Computed values

| Compound | Symmetry | Functional | Result |
|---|---|---|---|
| InGaSn2 | P4/mmm | r²SCAN | interband ε2 (3 eV) 7.9; interband ε2 (5 eV) 1.4 |
| C12H14CdI2N2 | C2/c, monoclinic | r2SCAN+rVV10 | field gradient Vzz (I) 30.4 ×10²¹ V/m²; field gradient's asymmetry (I) 0.24; quadrupole coupling size (I) 506 MHz; highest NQR line (I) 150 MHz |